First-principles data

Q: What does one-shot HSE06 on r2SCAN+rVV10 orbitals and geometries give for a free-standing (-111) film of 5 cation layers cut from monoclinic (P21/c) Hf0.5Zr0.5O2 (Hf and Zr in alternate planes, in-plane lattice relaxed, with areas as cut, bare) (remark: not checked against measurements; the k-mesh can miss a band edge)?
A: The ionization energy averaged over both surfaces is 7.64 eV, the mean electron affinity of the two faces is 2.48 eV and the calculated Eg (counting any surface states) is 5.16 eV.

Q: What does r2SCAN+rVV10 give for an unsupported 5-cation-layer (111) slab cleaved from ferroelectric o-HfO2 (Pca21) (polar c direction, ε∥ = -3% (biaxial), each 42 Å² cell carrying 1 extra OH⁻ on its positive surface and 1 extra H⁺ on its negative surface) (remark: not checked against measurements)?
A: The interlayer spacing between cation layers 1 and 2 (numbered from the positively polarized surface) is 3.016 Å, the interlayer spacing between cation layers 2 and 3 (numbered from the positively polarized surface) is 3.005 Å, the interlayer spacing between cation layers 3 and 4 (numbered from the positively polarized surface) is 3.018 Å and the interlayer spacing between cation layers 4 and 5 (numbered from the positively polarized surface) is 3.007 Å.

Task: estimate the r2SCAN result for S transport along the Σ9 (221) symmetric [1-10]-tilt grain boundary in face-centered cubic Ag (remark: this method missed its lab check; may depend on the cell's width).
Answer: activation energy difference relative to bulk diffusion, along the easiest direction -0.60 eV and segregation-corrected activation energy difference, Qgb + E_seg − Q_bulk (easiest direction) -0.99 eV

Task: estimate the harmonic transition-state theory on RPBE//rev-vdW-DF2 result for the reaction Mo(acac)2* + O* → Mo(acac)* + CH3C(O)2CHC(CH3)O* on Mo(110) (acac: acetylacetonate) (remark: the saddle has no imaginary mode on a rigid slab; the saddle is only one stage's, and another may be higher; DFT didn't follow the whole path).
Answer: lg(kf/s⁻¹) at 200 °C, site-normalised, unit coverages -18.5, lg(kf/s⁻¹) at 300 °C, site-normalised, unit coverages -13.2, lg(kf/s⁻¹) at 400 °C, site-normalised, unit coverages -9.6 and lg(k_rev/s⁻¹) at 300 °C, site-normalised, unit coverages -2.7

Task: estimate the LDA result for rutile-type TiO2 with 1 substitutional Mg on the Ti sublattice and 1 vacancy on the O sublattice per 8-formula-unit cell (lowest-energy arrangement considered, (110) film with in-plane lattice parameters fixed to those of IrO2, SG P1) (remark: not checked against measurements; for one orientation of the dopants).
Answer: strain energy referenced to the fully relaxed, stress-free cell 102.4 meV per formula unit, in-plane stress (σxx + σyy)/2 (tensile positive) 4.2 GPa, in-plane misfit strain from the basal lattice constant (tensile positive) -2.74 % and in-plane misfit strain from the c lattice constant (tensile positive) 6.35 %

Task: estimate the optB88-vdW//r2SCAN+rVV10 result for the reaction [C4H9S]* + HfCpCl3 → Cl* + [C4H9S]Hf(C5H5)Cl2 (HfCpCl3 = trichloro(cyclopentadienyl)hafnium) at a full inhibitor layer of butanethiol (bound by BuSH → C4H9S* + ½ H2; 6.1 per nm²), less one molecule per cell, on clean Cu(111) (cell footprint 1.48 nm²) (remark: not checked against measurements; from a constrained structure, not a true saddle; the top may be a constrained point on the way into the layer).
Answer: ETS − E(separated reactants) 1.29 eV and transition-state energy relative to the adsorbed state 2.06 eV

Q: What does r2SCAN give for a Ga atom (neighbours O at 1.85, 1.86 and 1.86 Å; H at 1.53 Å; nearest metal Ga at 2.94 Å; 1.53 Å from the defect) at interstitial H (charge -1; as H on metal; nearest metals Ga at 1.5 Å, Ga at 2.1 Å, In at 2.8 Å, Ga at 2.8 Å and In at 2.9 Å) in a-InGaO (In:Ga = 1:2) (remark: not checked against measurements; a learned potential made the glass; usually not the lowest form at this charge; without the cell's charged background, about 0.2 eV higher per unit of positive charge; with the core hole its sign may differ)?
A: The Ga 1s BE shift (initial state only) vs. mean Ga BE of the defect-free film is -0.28 eV and the initial-state chemical shift of the Ga 1s XPS binding energy from the same atom's defect-free value is -0.43 eV.

Task: estimate the r2SCAN-D4//ωB97X-D3(BJ) result for the gas-phase dissociative electron attachment e⁻ + HfCl3(OMe) → HfCl3 + OCH3⁻ (remark: not checked against measurements).
Answer: thermochemical threshold at 0 K 3.80 eV

Task: estimate the ωB97M-V/SMD//B3LYP-D4 result for the second transition state in the aqueous cleavage of the Si-N bond of Si(NHSiH3)2(NH2)-NH2 (a cluster model of silicon nitride) by HF with H3O⁺ (3 further explicit waters, etchant at 1 mol/L, its parts already together, associative path; at this point: 2 H transfers).
Answer: WBI of the Si–N bond to the leaving group 0.43, IAO charge on the central Si atom 1.76 e and IAO charge on the leaving N -0.77 e

Task: estimate the r2SCAN result for wurtzite Al0.67Sc0.33N with Y on 8.33% of the cation sites (stress-free, one quasi-random Al28Sc16Y4N48 cell).
Answer: clamped static relative permittivity perpendicular to the c axis 10.13 and static dielectric constant along c at fixed strain 13.94

Task: estimate the scalar-relativistic r2SCAN result for an isolated neutral V–Tl atom pair (screened-to-unscreened ratio of the internuclear potential, for the lowest state found) (remark: not checked against measurements; r2SCAN's free V atom has a configuration that isn't the lowest in CCSD(T); lacks spin-orbit coupling, which matters here).
Answer: Coulomb screening function at an internuclear distance of 1 Å 0.00674, Coulomb screening function at an internuclear distance of 1.1 Å 0.00489, Coulomb screening function at an internuclear distance of 1.2 Å 0.00358, Coulomb screening function at an internuclear distance of 1.3 Å 0.00261, Coulomb screening function at an internuclear distance of 1.4 Å 0.00188 and Coulomb screening function at an internuclear distance of 1.5 Å 0.00135

Q: What does r2SCAN+rVV10 give for a (111) superlattice of perovskite SrTiO3 and CaHfO3 (3 and 1 cation planes in turn, stress-free, space group R3, pseudocubic axes a ≤ b ≤ c) (remark: not checked against measurements; the cell is polar, so this may be a frozen ferroelectric's response; omits the quantum motion that keeps real SrTiO3 non-polar)?
A: The point-charge polarization with formal ionic charges is 17.4 μC/cm².

Q: What does PBEsol give for In-doped polar orthorhombic ZrO2 (Pca2₁) with In on 12.5% of cation sites and charge-compensating vacancies on 3.12% of O sites (at zero stress, single quasirandom Zr28In4O62 supercell without domain walls, tensor axes: 1 long axis, 3 along P (P = 0 in fluorite)) (remark: not checked against measurements)?
A: The second-order elastic constant C11 is 313 GPa, the second-order elastic constant C22 is 348 GPa, the second-order elastic constant C33 is 340 GPa, the second-order elastic constant C23 is 124 GPa, the second-order elastic constant C13 is 100 GPa and the second-order elastic constant C12 is 133 GPa.

Task: estimate the transition-state theory with Eckart tunneling on CCSD(T)//ωB97X-D3(BJ) result for the gas-phase insertion BCl3 + SiF2 → BCl2SiClF2 (remark: the same calculation in ωB97M-V missed its lab check on rates; may be far slower at low pressure).
Answer: log10 k at 100 °C (high-pressure limit, k in cm³ molecule⁻¹ s⁻¹) -17.1, log10 k at 200 °C (high-pressure limit, k in cm³ molecule⁻¹ s⁻¹) -16.4, log10 k at 300 °C (high-pressure limit, k in cm³ molecule⁻¹ s⁻¹) -15.9 and log10 k at 400 °C (high-pressure limit, k in cm³ molecule⁻¹ s⁻¹) -15.6

Q: What does r2SCAN ΔSCF on r2SCAN+rVV10 geometries give for a Cl atom (in Cl2Ti; bonded to Ti) of the adsorbed product of the step TiCl3* → TiCl2* + Cl* (earlier: TiCl4 dissociates at its bond to Cl) on clean Ir(111) (0.98 nm⁻² coverage) (remark: not checked against measurements; the product may have lower forms)?
A: The Cl 2p3/2 core-electron binding energy shift (ΔCEBE) relative to Cl bound to Ti in an isolated TiCl4 molecule once the adsorbate-free substrate's work function is added is -2.46 eV, the initial-state Cl 2p3/2 chemical shift referenced to Ti-bonded Cl in the free TiCl4 molecule, after adding the surface's pre-adsorption work function is -0.46 eV and the final-state relaxation contribution to the Cl 2p3/2 chemical shift from chlorine bonded to titanium in the free TiCl4 molecule, vacuum-referenced by adding the adsorbate-free surface's work function is -2.00 eV.

Task: estimate the PBEsol ΔSCF on r2SCAN+rVV10 geometries result for a Cl atom (in Cl3Si; bonded to Si, and to Ru of the surface; one of 2 alike) of reacted SiCl4 (split into Cl3Si (on Ru) and Cl (on Ru)) on clean Ru(0001) (0.99 nm⁻² coverage) (remark: its lab check passed, but had no case like this; other products may be lower).
Answer: Cl 2p3/2 core-level binding energy (CLBE, Fermi-level reference, aligned to one measured peak) 199.15 eV

Q: What does HSE06 ΔSCF on r2SCAN geometries give for an O atom (neighbours Zn at 1.90 Å (which has 3 O), Ga at 1.94 Å (4 O), Zn at 1.98 Å (4 O), In at 2.48 Å (6 O)) in low-density a-InGaZnO4 (ρ = 4.75 g/cm³) (no defects, quench #2) (remark: not checked against measurements; a learned potential made the glass)?
A: The ΔBE(O 1s) relative to the O mean in the defect-free film is 0.47 eV.

Task: estimate the RPBE on r2SCAN geometries result for an Re atom occupying an Ta site in amorphous Ru50Ta50 (unweighted average over sites) (remark: not checked against measurements; a learned potential made the glass; only 2 sites gave a value).
Answer: substitution energy with bulk Re and bulk Ta as reference states 0.55 eV

Task: estimate the r2SCAN result for wurtzite Al0.75Sc0.25N with Si on 8.33% of the cation sites and C on 8.33% of the anion sites (fully relaxed, single Al32Sc12Si4C4N44 SQS).
Answer: clamped static relative permittivity perpendicular to the c axis 9.50 and static dielectric constant along c at fixed strain 12.91

Task: estimate the optB88-vdW//rev-vdW-DF2 result for nickel–ligand bond scission Ni(CH3N(CH3)CH2CHN(CH3)CH3)* → Ni* + CH3N(CH3)CH2CHN(CH3)CH3* on Al/Ni-terminated NiAl(110) (remark: this method puts whole depositions too far uphill).
Answer: ΔE_rxn (species adsorbed separately) 0.44 eV

Q: What does r2SCAN+rVV10 give for (Al, Ta)-codoped t-ZrO2 (P42/nmc) with dopants on 3.12% and 3.12% of cation sites, respectively (fully relaxed, single Zr30AlTaO64 SQS) (remark: not checked against measurements)?
A: The minimum pseudocubic lattice parameter is 5.070 Å, the intermediate pseudocubic lattice parameter is 5.071 Å and the largest of the three pseudocubic cell lengths is 5.206 Å.

Q: What does optB88-vdW//rev-vdW-DF2 give for CH2CH* dissociation to CH2* + CH* on TaSi2(10-12)-Si (remark: the same calculation in rev-vdW-DF2 missed its lab check)?
A: The activation energy (Ea) relative to the adsorbed reactant state is 0.72 eV.

Q: What does r2SCAN give for the Σ9 (221)[1-10] symmetric tilt grain boundary in CsCl-type RhAl (remark: not checked against measurements)?
A: The grain boundary formation energy is 1.574 J m⁻² and the boundary excess volume Vxs per unit area is 0.45 Å.

Task: estimate the r2SCAN+rVV10 result for Ti-substituted ZrO2 (monoclinic, P21/c) with a Ti cation fraction of 6.25% (in-plane lattice fixed to the polar phase's (001) plane at 0% biaxial strain, most stable orientation of this phase, one Zr30Ti2O64 special quasirandom structure).
Answer: ρ 5.809 g/cm³ and effective infrared-active mode frequency 341 1/cm

Q: What does ωB97X-D3(BJ) give for the transition state of the gas-phase ligand exchange Nb((CH3)3CN)(N(CH3)2)3 + SiH2Cl2 → Nb((CH3)3CN)(N(CH3)2)2Cl + SiH2ClN(CH3)2 (on the singlet potential energy surface)?
A: The bond-breaking Nb···N distance is 2.08 Å, the Mayer bond order for the Nb-N bond being cleaved is 0.61, the bond-breaking Si···Cl distance is 2.06 Å, the Mayer bond order for the Si-Cl bond being cleaved is 1.07, the r_Nb–Cl (forming bond) is 3.40 Å and the Mayer bond order of the developing niobium–chlorine bond is 0.12.

Task: estimate the r2SCAN result for polar orthorhombic (Pca21) HfO2 with Cd on 9.38% of the cation sites and compensating vacancies on 4.69% of the O sites (stress-free, one quasi-random Hf29Cd3O61 cell, single domain, axis 1 the long one and 3 along the polarization as counted from fluorite) (remark: not checked against measurements).
Answer: second-order elastic constant C44 74 GPa, second-order elastic constant C55 54 GPa and second-order elastic constant C66 98 GPa

Task: estimate the HSE06 result for oxygen-vacancy–hydrogen complex near the amorphous SiO2/amorphous InGaZnO4 interface (model no. 2) (3.4 Å from interface 2 on the amorphous InGaZnO4 side) (remark: one site in one model; the passivant doesn't stay bonded at the defect).
Answer: net spin moment, q = +2 1 μB, d(H–O), shortest bond of the H atom, q = +2 0.968 Å, IAO atomic charge of H for the defect in charge state +2 0.39 e and peak single-atom spin from Hirshfeld population analysis, on In, in the +2 charge state 0.45 μB

Q: What does r2SCAN+rVV10 give for HfCp(NMe2)3 adsorbed on bare AlN(10-10) (adsorbed without dissociation, 0.59/nm²) (remark: partly dissociated, with a bond stretched by over 18%; at best metastable, as a reacted form is lower in r2SCAN+rVV10)?
A: The shortest bond from adsorbate Hf to surface N is 2.18 Å, the shortest bond from adsorbate C to surface Al is 2.21 Å, the shortest bond from adsorbate N to surface Al is 1.91 Å, the largest change in d(Hf–C) from the free to the adsorbed molecule is 2.182 Å, the largest change in d(Hf–N) from the free to the adsorbed molecule is 0.233 Å and the maximum change in C–C bond length upon adsorption is 0.061 Å.

Task: estimate the r2SCAN+rVV10 result for Al/Ge co-doped HfO2 (12.5/6.25 cat.%, antipolar o-phase, Pbca) with 3.12% of its O sites vacant for charge balance (fully relaxed, single Hf26Al4Ge2O62 SQS).
Answer: effective coordination number of O 3.1 and mean interatomic distance from O to its bonded neighbors 2.063 Å

Q: What does r2SCAN ΔSCF give for N on O's site in cubic Sc2O3 [Ia-3] (charge -1, atom: O with 4 Sc at 2.06 to 2.17 Å, 2.8 Å from the defect) (remark: such values missed their lab check)?
A: The O 1s core-level binding energy shift from the defect-free crystal is -0.34 eV, the initial-state contribution to the O 1s core-level shift relative to the perfect crystal is -0.32 eV and the screening contribution to the O 1s binding-energy shift with respect to the pristine crystal is -0.02 eV.

Task: estimate the r2SCAN result for an In atom (bonded to 6 O at 2.13 to 2.41 Å) in amorphous InGaZnO_x (In/Ga/Zn molar ratio 4/1/1) (no defects, quench #1) (remark: such values missed their lab check, which had only other elements; a learned potential made the glass; the sign means little, as η is near 1).
Answer: ¹¹⁵In C_Q 146 MHz and quadrupolar asymmetry parameter ηQ 0.95

Q: What does ωB97M-V/C-PCM//B3LYP-D4 give for In(OH)2(H2O)–PH2 + H2O (aqueous In–P cleavage, InP cluster model) (no further explicit waters, etchant at 1 mol/L, hydrolysis) (remark: this method missed its lab check; the change with temperature is unreliable; a lower path may exist; the metal has fewer neighbors than in many solids, so may react far more easily than its film; the metal may hold too few waters; ωB97M-V's barriers on metals are below measured ones)?
A: The log₁₀(k_TST/s⁻¹) per bond (pure H₂O, 80 °C) is -7.8 and the log₁₀(k_TST/s⁻¹) per bond (pure H₂O, 160 °C) is -4.8.